formula	space group	method	CBM effective mass [m_0]
monoclinic AsAuO7P2	C2	r2SCAN+rVV10	1.37